non-crystalline In-Ga oxide of metal composition In:Ga = 1:1, Ga atom (bonded to 5 O at 1.94 to 2.03 Å), pristine, quenched model 8; LAK on r²SCAN geometries (remark: such values missed their lab check; a learned potential made the glass); ⁷¹Ga QCC (C_Q): 20.2 MHz
amorphous multicomponent oxide with In, Ga and Zn cations in a mole ratio of 10:1:1, O atom (bonded to 4 In; 2.56 Å from the defect) at interstitial H (charge -1; as H on metal; nearest metals Ga at 1.6 Å, In at 2.9 Å, In at 3.1 Å, Zn at 3.2 Å and In at 3.3 Å); LAK on r²SCAN geometries (remark: such values missed their lab check; a learned potential made the glass; the structure isn't a minimum in HSE06; usually not the lowest form at this charge); C_Q(¹⁷O): -2.69 MHz
gas-phase protolysis Mo(CH2CHCH2)Cp(CO)2 + H2O2 → Mo(OOH)Cp(CO)2 + CH3CHCH2; ωB97X-D3(BJ); entropy change of the reaction at 298 K and 1 bar: 24.3 J/(mol K); ΣZPE(products) − ΣZPE(reactants): -2.3 kJ/mol
unsupported 6-cation-layer HfO₂ (001) slab cleaved from the monoclinic P21/c phase, 2×1 cell, bare, 1 Y_Hf + 1 H_i per 53 Å² cell, dopants in the middle layers; r²SCAN+rVV10 (remark: not checked against measurements); site-averaged yttrium effective coordination number: 6.8; average Y bond length: 2.246 Å; mean QTAIM charge of Y: 2.23 e; minimum Y–H distance: 2.61 Å; average change in bond vectors far from the dopants: 0.02 Å
gas-phase dissociative electron attachment e⁻ + PdH(hfac) → PdH + hfac⁻, hfac: hexafluoroacetylacetonato; B2GP-PLYP-D3(BJ)//ωB97X-D3(BJ) (remark: not checked against measurements); minimum energy thermochemically required for the reaction at 0 K: -1.11 eV
rutile stannic oxide, Ga_Sn-Ga_Sn associate, charge -1, spin 1/2, about Cs symmetry, nucleus: Ga with 6 O at 1.94 to 2.17 Å, part of the defect, 2.17 Å from the atom with the most spin; r²SCAN on HSE06 geometries; e²qQ/h for ⁶⁹Ga: 10.9 MHz; spin density integrated over the atom's Voronoi cell: -0.007 electrons
polar orthorhombic (Pca21) Hf0.5Zr0.5O2 with Ba on 3.12% of the cation sites and compensating vacancies on 1.56% of the O sites, (001) film at -1% biaxial strain, one quasi-random Zr16Hf15BaO63 cell, uniform polarization reversal with oxygen crossing the cation planes, through Pbcm; PBEsol (remark: not checked against measurements); polarization switching barrier: 139.3 meV per formula unit; ΔE(reversed − initial), same dopant site occupancy: 0.5 meV per formula unit; c-axis spontaneous polarization, half the polarization change on switching: 63.2 μC cm⁻²
Al₀.₇₅Sc₀.₂₅N:Ca,Hf (4.17 and 4.17 cat%, respectively), layered hexagonal structure with the layers fixed flat, stress-free, Al₃₂Sc₁₂Hf₂Ca₂N₄₈ SQS supercell, one configuration; PBEsol (remark: not checked against measurements); relative energy (wurtzite phase = 0): 60.7 meV per formula unit
gas-phase addition RuO4 + SiCl(CH3)3 → RuO3(Si(CH3)3(O))Cl; transition-state theory with Eckart tunneling on PBE0-D3(BJ)//ωB97X-D3(BJ) (remark: not checked against measurements; may be far slower at low pressure); decadic logarithm of the reaction rate constant in cm³ per molecule per second at 100 °C in the high-pressure limit: -33.9; decadic logarithm of the reaction rate constant in cm³ per molecule per second at 200 °C in the high-pressure limit: -29.7; decadic logarithm of the reaction rate constant in cm³ per molecule per second at 300 °C in the high-pressure limit: -27.0; decadic logarithm of the reaction rate constant in cm³ per molecule per second at 400 °C in the high-pressure limit: -25.1
unfunctionalized AlN(101̄0), ordered monolayer of the amine C4H11N (R-NH2 → RNH2*, R = butyl), Γ = 3.24 molecules nm⁻², 1/cell; optB88-vdW on rev-vdW-DF2 geometries (remark: not checked against measurements; protons moved, so the layer isn't quite the equation's product); energy change per molecule on reaction of the gas with the uncoated surface (negative if energy is released): -2.96 eV
non-crystalline Ga-Zn oxide of metal composition Ga:Zn = 5:1, Ga atom (bonded to 5 O; 3.49 Å from the defect) at an O vacancy with one H 2.1 Å away (charge -1; as H on metal; the missing O was bonded to 3 Ga; the metals nearest to the vacant site are Ga at 1.5 Å, Ga at 1.7 Å, Ga at 2.5 Å, Ga at 3.5 Å and Zn at 3.5 Å); r2SCAN (remark: not checked against measurements; a learned potential made the glass; metals trap two of the electrons; without the cell's charged background, about 0.2 eV higher per unit of positive charge; with the core hole its sign may differ); ΔEB(Ga 1s, initial state) with respect to the pristine-film Ga average: -0.38 eV; initial-state ΔBE(Ga 1s) vs. the same atom without the defect: -0.45 eV
hydroxylated low-quartz SiO₂(0001) with 9.7 geminal Si-OH per nm², etch step (*O)2Si(OH)2 + HF(g) + HF(g) → (*O)2SiF(OH) + HF(g) + H2O(g) (HF replacing OH, with a second HF as the proton's relay), 1.44 nm^2 surface supercell; transition-state theory on HSE06-D3(BJ)//r²SCAN+rVV10 (remark: r2SCAN+rVV10 missed its lab check on barriers; the products lie above the transition state); log10 k (k in s⁻¹) at 25 °C, starting from the adsorbed state: -4.2; log10 k (k in s⁻¹) at 250 °C, starting from the adsorbed state: 2.7; log10 k (k in s⁻¹) at 600 °C, starting from the adsorbed state: 6.3
HfO2 in Pca21, Y on Hf's site next to interstitial H, charge 0, C1 symmetry, local vibrational mode: the 2nd highest of 2, a bend or wag of H across its bond to O; r2SCAN; ¹⁶O → ¹⁸O isotope shift of the harmonic frequency for an O atom 0.97 Å from the defect H atom: -2.1 cm^-1
amorphous multicomponent oxide with In, Ga and Zn cations in a mole ratio of 2:1:2, O atom (bonded to 2 In and 1 Ga; 3.22 Å from the defect) at an O vacancy holding two H (charge 0; as two H on metals; the missing O was bonded to 2 In and 1 Zn; nearest metals Zn at 2.0 Å, In at 2.1 Å, Zn at 2.9 Å, In at 3.1 Å and Zn at 3.4 Å); LAK on r²SCAN geometries (remark: such values missed their lab check; a learned potential made the glass; includes a lasting rearrangement of the glass); C_Q(¹⁷O): 5.55 MHz
Hf impurity at the coincidence interface of (110)-oriented Mo and (0001)-oriented Ru, 1 solute per 1.05 nm², 15:16 surface unit cell match, twist angle 24.7°, Ru strain 3% and 0.9%; RPBE (remark: the same calculation in r2SCAN missed its lab check; an idealized interface, with no sites tried inside the Ru); solute-induced change in the work of separation per solute atom in the Rice-Wang model, solute on the Ru side after fracture (negative = embrittling): 0.13 eV
gas-phase reaction SiHCl₃ + CH₃SH → SiCl₃SCH₃ + H₂; PBE0-D3(BJ)//ωB97X-D3(BJ); H(products) − H(reactants) at 298 K: -53.9 kJ/mol
Ge vacancy near the SiO₂/Si₀.₇₅Ge₀.₂₅(110) interface (Si₀.₇₅Ge₀.₂₅ strained to Si), 6.5 Å from interface 2 on the Si₀.₇₅Ge₀.₂₅ side, at a site with 1 Ge and 3 Si nearest neighbours; HSE06 (remark: one site in one model; includes a wider rearrangement of the stack; this method missed its lab check); -1/-2 trap level above the valence band edge of amorphous SiO₂: 4.64 eV; trap level (-1/-2) below EC of a-SiO₂: 2.84 eV
3C-silicon carbide, C_Si-C_Si associate, lowest formation energy configuration for each q; r2SCAN (remark: the pair may not be bound; not checked against measurements); (+1/0) CTL above the VBM: 0.00 eV; pressure derivative of the (+1/0) level position above the valence-band maximum: -23 meV/GPa; pressure coefficient of the (+1/0) transition level relative to the conduction band, as depth below the CBM: 20 meV/GPa
amorphous multicomponent oxide with In, Ga and Zn cations in a mole ratio of 2:1:3, Zn atom (with a share of the trapped electrons; neighbours O at 1.96, 1.96 and 1.97 Å; H at 1.61 Å; nearest metal Zn at 2.83 Å; 1.61 Å from the defect) at an O vacancy holding one H (charge -1; as H on metal; the missing O was bonded to 2 In and 2 Zn; nearest metals Zn at 1.5 Å, In at 1.7 Å, Zn at 2.1 Å, In at 2.5 Å and In at 3.5 Å); LAK ΔSCF on r²SCAN geometries (remark: not checked against measurements; a learned potential made the glass; it may ionize in a larger cell; metals trap two of the electrons, and in HSE06 such forms are almost never as stable as charge +1; without the cell's charged background, about 0.2 eV higher per unit of positive charge); Zn 2p core-level shift (CLS) from the mean Zn binding energy in the pristine film: -0.44 eV
low-density amorphous InGaZnO₄ (4.75 g/cm³), Ga atom (bonded to 4 O; to 5 O without the defect; 3.23 Å from the defect) at two interstitial H from a split H2 (charge 0; as one H on metal and a hydroxyl; the metals nearest to either H are Zn at 1.6 Å, Ga at 2.5 Å, Zn at 2.5 Å, Ga at 3.2 Å and In at 3.7 Å); HSE06 on r²SCAN geometries (remark: such values missed their lab check; a learned potential made the glass); ⁷¹Ga QCC (C_Q): -28.8 MHz
gas-phase protolysis SiH(N(CH3)2)3 + N2H4 → Si(N(CH3)2)3(NHNH2) + H2; ωB97X-D3(BJ); entropy change of the reaction at 298 K and 1 bar: -49.3 J/(mol K); ΣZPE(products) − ΣZPE(reactants): -18.6 kJ/mol
exit-channel complex of the gas-phase SiF₃CH₃ + Al(CH₃)₃ → SiF₂(CH₃)₂ + Al(CH₃)₂F ligand exchange, 2S+1 = 1; r²SCAN-D4//ωB97X-D3(BJ) (remark: not checked against measurements); enthalpy change from the free reactants at 298 K: -111.3 kJ/mol
diethylzinc on bare GaSb(110), coverage 0.63 per nm², reacted: split into ZnC2H5 (on Sb) and C2H5 (on Ga), 1 Zn-C bond opened; rev-vdW-DF2//r²SCAN+rVV10 (remark: the same calculation in r2SCAN+rVV10 missed its lab check; other products may be lower); energy change on reactive adsorption of the gas-phase molecule (negative if exothermic): -1.14 eV
an O vacancy with added H near the interface of Al2SiO5 on GaN(0001), 1.1 Å into the amorphous Al2SiO5 from interface 2, the N face, (000-1), of GaN against Al2SiO5; TASK (remark: one site in one model; shallow levels aren't counted; the passivant doesn't stay bonded at the defect; includes a wider rearrangement of the stack; its depth differs with its charge); q(EF = E_VBM), GaN: 3 e; stable charge state for the Fermi level at the GaN conduction band minimum: 1 e
hafnium diboride (HfB₂) in P6/mmm, No. 191, Clᵢ, lowest-energy site, Cl coordinated by 2 B; r2SCAN; net Bader charge of chlorine: -1.48 e; Bader atomic volume of chlorine: 13.1 Å³
gaseous TeMe(SH), name: methyl(sulfanyl)tellurium; G0W0@ωB97X-D3(BJ)//ωB97X-D3(BJ) (remark: not checked against measurements); IE of occupied level 8, numbered from the top with degenerate levels merged: 22.6 eV; IE of occupied level 9, numbered from the top with degenerate levels merged: 23.4 eV
silicon (Si) in Fd3̄m, No. 227, vanadium on a silicon site at a coherent twin boundary (CTB) on (111), defect charge of +1; r2SCAN (remark: not checked against measurements; the charge may not stay on the guest; the cell has no gap, so the charge may not stay on the guest); E_seg at the site nearest the fault plane, negative for binding: 0.020 eV; E_seg at the most stable site near the fault, negative for binding: -0.014 eV
Ge(100)-(2×1), with one SH and one H on each dimer, and every SH on the same side of the row, band of the S-H stretch of weakly hydrogen-bonded SH bonded to Ge (one mode per cell) at the reacting site after the step S-H* + MoO2Cl2 → S-MoO2Cl* + HCl, 1.3 nm² cell; PBEsol (remark: not checked against measurements; the product may have lower forms); IIR per cell (E ⊥ surface): 0.1 km/mol
HfZrO4 in Pc, F on O's site next to La on Zr's site, polar orthorhombic phase, Hf and Zr in alternate (001) planes, charge +1, spin 1/2, on the O site with 2 Hf and 1 Zr at a mean 2.11 Å, about C1 symmetry, nucleus: Hf with 7 O at 2.02 to 2.27 Å, 4.02 Å from the atom with the most spin; HSE06 (remark: a lower, rearranged state exists; the isotropic part lacks core polarization); ¹⁷⁷Hf isotropic hyperfine parameter a_iso: 14.8 MHz; axial part (A∥ − A_iso)/2 of the ¹⁷⁷Hf hyperfine tensor: 5.09 MHz
monoclinic gallia, Re_Ga, charge +3, spin 1/2, on the Ga site with 6 O at a mean 2.00 Å, about Cs symmetry, nucleus: Ga with 4 O at 1.80 to 1.99 Å, 3.44 Å from the atom with the most spin; DD-PBE0 on HSE06 geometries (remark: the isotropic part lacks core polarization); isotropic hf interaction constant a of ⁶⁹Ga: 6.55 MHz; b(⁶⁹Ga) (axial hf term, A∥ = a + 2b): 0.37 MHz
Re at the coincidence interface of Mo(110) with β-Si3N4(0001), one solute atom per 1.05 nm², matched at 15:2 surface cells, rotated by 19.5°, Si3N4 strained by 3.6% and 1.5%; r2SCAN (remark: not checked against measurements; an idealized interface, with no sites tried inside the Si3N4; the fracture surfaces are metastable; the parted face has a broken bond, near which the guest sits; includes a transfer of charge that parted faces wouldn't have); solute free-surface segregation energy, Si₃N₄ fracture surface vs bulk Mo substitutional site (negative if favourable): 0.49 eV
bare (100)-oriented MgO surface, one impact of a neutral 50 eV Ar atom, incident along the normal, on a line that passes 1.09 Å from O at the top and 1.11 Å from Mg at the top, slab at 0 K; r²SCAN molecular dynamics (remark: the total energy wasn't well conserved; one trajectory, not a mean); final kinetic energy of the remaining atoms after 385 fs: 12.62 eV; net potential energy gained by the end of the 385 fs simulation: 11.85 eV; final energy loss to the surrounding solid through damping after 385 fs: 18.93 eV